transition-state theory on optB88-vdW//r2SCAN+rVV10 run on pristine W(110), Mo(CO)6 adsorbed on a full inhibitor layer of pyrrole (bound by pyrrole → C4H4N* + ½ H2; 4.7 per nm²), less one molecule per cell,, 1.48 nm² cell (remark: not checked against measurements; with estimated vibrations) finished: Arrhenius activation energy Ea,des for desorption of the intact molecule, T = 250 °C = 1.02 eV, log10 of the first-order rate constant for molecular desorption in s⁻¹ at 150 °C = 7.3, log10 of the first-order rate constant for molecular desorption in s⁻¹ at 250 °C = 9.7, log10 of the first-order rate constant for molecular desorption in s⁻¹ at 350 °C = 11.2
ωB97M(2) with measured sublimation enthalpies run on reaction Rh(Me-amd)(CO)2(g) + 9/4 O2(g) → Rh(s) + 2 CO2(g) + 2 HCN(g) + 2 CO(g) + 3 H2(g) + 1/2 H2O(g), Me-amd: N,N'-dimethylacetamidinate (remark: the same calculation in ωB97M-V missed its lab check) finished: reaction enthalpy at 298 K = -6.17 eV
PBE0-D3(BJ) run on gas-phase reaction HfCl4 + NH3 → HfCl3(NH2) + HCl finished: imaginary frequency of the transition state (absolute value) = 95 cm⁻¹, RTS(N-H) for bond breaking = 1.686 Å, RTS(Hf-Cl) for bond breaking = 3.184 Å, interatomic distance between chlorine and hydrogen in the transition state, for the bond that forms = 1.357 Å, interatomic distance between hafnium and nitrogen in the transition state, for the bond that forms = 2.049 Å
a mean-field microkinetic model on rev-vdW-DF2 (worse than guessing on published processes) run on thermal ALD of Mo on Mo(110) from Mo((CH3)3CN)2(N(CH3)2)2, then NH3, doses: 10 Pa for 2 s then 100 Pa for 10 s, with 5 s purges (remark: this model missed its lab check; the model has no sink for the precursor's carbon, so any that stays limits growth; saturation is unsure, as dense layers rebuild the surface; no growth of Mo, with solid C favoured; that may be false, as this functional puts deposition too far uphill) finished: net growth per cycle (GPC) of Mo at 200 °C = 0.00 atoms/nm², net growth per cycle (GPC) of Mo at 300 °C = 0.00 atoms/nm²
transition-state theory on rev-vdW-DF2//r2SCAN+rVV10 run on amorphous HfO₂ with 6.7 OH per 100 Å² of surface, tetrakis(tert-butoxo)hafnium adsorbed on a full inhibitor layer of butanethiol (bound by BuSH + OH* → C4H9S* + H2O; 3.3 per nm²), 1.19 nm² cell, gas at 10 Pa (remark: not checked against measurements; crowded by its periodic images; one patch of a glass that a learned potential made; with estimated vibrations) finished: base-10 logarithm of the equilibrium fractional coverage of the intact adsorbate at 250 °C, without reactions = -8.8
HSE06 on r2SCAN geometries run on InGaZnO₄ (amorphous, low density, 5.24 g/cm³), O atom (bonded to 1 In, 1 Ga and 1 Zn; to 1 In, 1 Ga and 2 Zn without the defect; 2.80 Å from the defect) at an O vacancy holding two H (charge 0; as two H on metals; the missing O was bonded to 2 Ga and 2 Zn; nearest metals Ga at 1.8 Å, Zn at 2.1 Å, Ga at 2.7 Å, Zn at 2.7 Å and Zn at 3.6 Å) (remark: such values missed their lab check; a learned potential made the glass; includes a lasting rearrangement of the glass) finished: NQCC C_Q for ¹⁷O = 5.11 MHz
r2SCAN meta-GGA run on rock-salt YAs (space group Fm3̄m), r2SCAN structure finished: vF (Fermi-surface average) = 6.25 ×10⁵ m/s
PBEsol on rescaled r2SCAN geometries run on Cu (space group Fm-3m), Si-O pair (Si on Cu's site and interstitial O), 108-site supercell (remark: not checked against measurements; only an order of magnitude, with no vibrational entropy) finished: equilibrium log₁₀[c_pair/(c1 c2)] in dilute solution at 100 °C (c1 and c2 for unpaired atoms, all concentrations per host atom) = 9.5, equilibrium log₁₀[c_pair/(c1 c2)] in dilute solution at 400 °C (c1 and c2 for unpaired atoms, all concentrations per host atom) = 5.7